Computed values

formula & system & theory & remark & Φ$_n$(top interface) − Φ$_n$(stoichiometric top interface) [eV] \\
\hline
short-circuited Mo(110)/Hf$_{0.5}$Zr$_{0.5}$O$_2$(001)/Mo(110) capacitor with a polar Pca2_1 film & 8 cation planes thick, ordered alloy, bcc Mo strained to fit the film, abrupt single-domain model, polarization counted from cubic fluorite, with 1/2 O removed and 1/2 F added for each outermost cation at its top interface, polarized toward the top interface & LDA on r2SCAN+rVV10 geometries & not checked against measurements & 0.13 \\
short-circuited W(110)/Hf$_{0.5}$Zr$_{0.5}$O$_2$(001)/W(110) capacitor with a polar Pca2_1 film & 8 cation planes thick, ordered alloy, bcc W strained to fit the film, single domain, polarization counted from cubic fluorite, with Ge in place of all the outermost cations at its top interface, polarized away from the top interface & LDA on r2SCAN+rVV10 geometries & not checked against measurements; an interface reacted & 1.12 \\
zero-bias junction of FE Hf$_{0.5}$Zr$_{0.5}$O$_2$(001) (Pca2_1) with Ta-terminated TaN(111) on both sides & 8 cation planes thick, ordered alloy, rock-salt TaN strained to fit the film, abrupt single-domain model, polarization counted from cubic fluorite, with 1 O added for each outermost cation at its top interface, polarized away from the top interface & LDA on r2SCAN+rVV10 geometries & not checked against measurements; an electrode reconstructed in the reference capacitor & -0.10 \\
short-circuited Mo(110)/wurtzite Al$_{0.67}$Sc$_{0.33}$N(0001)/Mo(110) capacitor & 8 cation planes thick, ordered alloy with zigzag chains of the rarer cation, bcc Mo strained to fit the film, abrupt single-domain model, with Al in place of all the outermost cations at its top interface, polarized toward the top interface & LDA on r2SCAN+rVV10 geometries & not checked against measurements & -0.08 \\
short-circuited Mo(110)/HfO$_2$(001)/Mo(110) capacitor with a polar Pca2_1 film & 8 cation planes thick, bcc Mo strained to fit the film, abrupt single-domain model, polarization counted from cubic fluorite, with 1 O removed for each outermost cation at its top interface, polarized away from the top interface & PBEsol on r2SCAN+rVV10 geometries & not checked against measurements & -0.26 \\
short-circuited W(110)/wurtzite Al$_{0.67}$Sc$_{0.33}$N(0001)/W(110) capacitor & 8 cation planes thick, ordered alloy with zigzag chains of the rarer cation, bcc W strained to fit the film, abrupt single-domain model, with 1/3 N added for each outermost cation at its top interface, polarized away from the top interface & PBEsol on r2SCAN+rVV10 geometries & not checked against measurements & 0.21 \\
a shorted capacitor of polar (Pca21) Hf0.5Zr0.5O2 (111) between Rh(111) electrodes & 6 cation planes thick, ordered alloy, fcc Rh strained to fit the film, abrupt single-domain model, polarization counted from cubic fluorite, with 1/2 O removed and 1/2 N added for each outermost cation at its top interface, polarized away from the top interface & RPBE on r2SCAN+rVV10 geometries & not checked against measurements & -0.19 \\
zero-bias junction of FE HfO$_2$(001) (Pca2_1) with Ti-terminated TiN(111) on both sides & 8 cation planes thick, rock-salt TiN strained to fit the film, abrupt single-domain model, polarization counted from cubic fluorite, with 1/2 O added for each outermost cation at its top interface, polarized away from the top interface & LDA on r2SCAN+rVV10 geometries & not checked against measurements & -0.11 \\
a shorted capacitor of polar (Pca21) Hf0.5Zr0.5O2 (001) between Ti-ended TiN(111) electrodes & 8 cation planes thick, ordered alloy, rock-salt TiN strained to fit the film, abrupt single-domain model, polarization counted from cubic fluorite, with 1 O removed for each outermost cation at its top interface, polarized toward the top interface & TASK on r2SCAN+rVV10 geometries & not checked against measurements; a band edge is near the Fermi level in r2SCAN+rVV10, so carriers may spill into the film; electrons in the film probably pin an interface's barrier; the reference film became distorted at an interface & -0.55 \\
MFM capacitor at 0 V (ferroelectric: Pca21 Hf$_{0.5}$Zr$_{0.5}$O$_2$ (111), both electrodes: Pt (111)) & 6 cation planes thick, ordered alloy, fcc Pt strained to fit the film, abrupt single-domain model, polarization counted from cubic fluorite, with 1/2 O removed and 1/2 N added for each outermost cation at its top interface, polarized away from the top interface & TASK on r2SCAN+rVV10 geometries & not checked against measurements; an electrode reconstructed in the reference capacitor & -0.43 \\
short-circuited Pt(111)/wurtzite AlN(0001)/Pt(111) capacitor & 8 cation planes thick, fcc Pt strained to fit the film, abrupt single-domain model, with 1 N added for each outermost cation at its top interface, polarized toward the top interface & TASK on r2SCAN+rVV10 geometries & not checked against measurements; an electrode reconstructed; an electrode reconstructed in the reference capacitor & -1.28 \\
a shorted capacitor of polar (Pca21) Hf0.5Zr0.5O2 (111) between Ru(0001) electrodes & 6 cation planes thick, ordered alloy, hcp Ru strained to fit the film, abrupt single-domain model, polarization counted from cubic fluorite, with In in place of all the outermost cations and 1/2 O removed for each outermost cation at its top interface, polarized toward the top interface & r2SCAN+rVV10 & not checked against measurements & 0.88 \\
ferroelectric orthorhombic (Pca2_1) Hf$_{0.5}$Zr$_{0.5}$O$_2$(001) sandwiched between RuAl(110) electrodes under short-circuit conditions & N = 8 cation planes, ordered alloy, CsCl-type RuAl electrodes strained to the film, abrupt, single domain, P zero in cubic fluorite, 1/2 extra H per outermost cation at the top interface, P pointing away from the bottom interface & TASK on r2SCAN+rVV10 geometries & not checked against measurements & 0.22 \\
wurtzite AlN(0001) film sandwiched between Ti-terminated TiN(111) electrodes under short-circuit conditions & 8 cation planes thick, rock-salt TiN strained to fit the film, abrupt single-domain model, with 1/3 N removed for each outermost cation at its top interface, polarized toward the top interface & LDA on r2SCAN+rVV10 geometries & not checked against measurements; sensitive to spin; sensitive to spin in the reference capacitor & -0.61 \\
short-circuited Ru(0001)/wurtzite AlN(0001)/Ru(0001) capacitor & 8 cation planes thick, hcp Ru strained to fit the film, abrupt single-domain model, with 1/3 N removed for each outermost cation at its top interface, polarized toward the top interface & RPBE on r2SCAN+rVV10 geometries & not checked against measurements; a band edge may be pinned at the Fermi level; sensitive to the k-mesh in the reference capacitor & -2.61 \\
a shorted capacitor of polar (Pca21) Hf0.5Zr0.5O2 (001) between O-ended RuO2(100) electrodes & 8 cation planes thick, ordered alloy, rutile RuO2 strained to fit the film, abrupt single-domain model, polarization counted from cubic fluorite, with 1/2 O removed and 1/2 N added for each outermost cation at its top interface, polarized toward the top interface & TASK on r2SCAN+rVV10 geometries & not checked against measurements; an electrode reconstructed; the film became distorted at an interface; sensitive to spin in the reference capacitor; the reference film became distorted at an interface & -0.24 \\
MFM capacitor at 0 V (ferroelectric: Pca21 Hf$_{0.5}$Zr$_{0.5}$O$_2$ (111), both electrodes: Ir (111)) & 6 cation planes thick, ordered alloy, fcc Ir strained to fit the film, abrupt single-domain model, polarization counted from cubic fluorite, with 1/2 F added for each outermost cation at its top interface, polarized toward the top interface & LDA on r2SCAN+rVV10 geometries & not checked against measurements & 0.17 \\
short-circuited Mo(110)/ZrO$_2$(001)/Mo(110) capacitor with a polar Pca2_1 film & 8 cation planes thick, bcc Mo strained to fit the film, abrupt single-domain model, polarization counted from cubic fluorite, with 1/2 H added for each outermost cation at its top interface, polarized toward the top interface & LDA on r2SCAN+rVV10 geometries & not checked against measurements & -0.05 \\
FE Hf$_{0.5}$Zr$_{0.5}$O$_2$(001) (Pca2_1) between Si-terminated CoSi$_2$(001) plates with no voltage across them & 8 cation planes thick, ordered alloy, fluorite-type CoSi2 strained to fit the film, abrupt single-domain model, polarization counted from cubic fluorite, with 1/2 O removed and 1/2 N added for each outermost cation at its top interface, polarized away from the top interface & LDA on r2SCAN+rVV10 geometries & not checked against measurements; the electrode is strained by up to 5.1% & 0.00 \\